Calculated properties

crystal, space group, system, functional, remark, result
tetragonal CaGa4 intermetallic, I4/mmm, -, r2SCAN meta-GGA, -, average volume per atom 20 Å^3/atom
trigonal InAl2NAs2, P3m1, "(11-20) surface, 3.9 Å thick", N12-SX, -, conduction band minimum below the vacuum level 3.1 eV
tetragonal Pt3Ga intermetallic, I4/mcm, "(101) surface, 9.0 Å thick", PET-OMat-S (machine-learned potential), -, surface energy per unit area 1.3 J/m^2
triclinic CsKScInO4, P-1, -, SevenNet-l3i5 (machine-learned potential), -, aggregate shear-wave velocity V_S 2.866 km/s; θ_D^el 378.1 K
orthorhombic Y3AsS2, Immm, "neutral interstitial S, pure-element reservoirs, 30-atom supercell", DFT-LDA, doubtful: it includes the strain energy of another functional's geometry, ΔE_f 0.1 eV
orthorhombic scandium rhodium germanide ScRhGe, Pnma, "(010) surface, 6.2 Å thick", r2SCAN meta-GGA, -, surface energy per unit area 1.8 J/m^2
Zn3CuO4, Pm-3m, -, vdW-DF-C09, -, aggregate shear-wave velocity V_S 3.291 km/s; θ_D^el 519.1 K
TiAl2, Cmmm, "Mn substituting for Al (site 1 of 3), 1 in 24", r2SCAN+rVV10, -, electronic DOS in a window of about ±0.4 eV centered on the Fermi energy 0.485 states/eV per atom; spin polarization near E_F -4.55 %; max. atomic spin moment m_s 3.436 μ_B
hexagonal perovskite Ba5Nb4O15, -, "Ni substitutional on Nb (3-fold site), site fraction 1/4", rMS-RPBEl, doubtful: it includes the strain energy of another functional's geometry, substitution energy E_sub 9.8 eV
actinium lanthanum sulfide AcLaS4, -, "thin film exposing the (010) face, thickness ≈ 8 Å, indices referred to the ordered cell, Y substituted for the outermost Ac", HISS, -, conduction band minimum below the vacuum level 2.8 eV
CoGeTe, Pbca, "neutral Ge vacancy, 24-atom cell, from the pure elements", GGA-PBEsol, -, ΔE_f 2.8 eV
β-RbCrCl3, C2/m, "(110) surface, 12.0 Å film", r2SCAN meta-GGA, not the ground state, ionisation energy 3.8 eV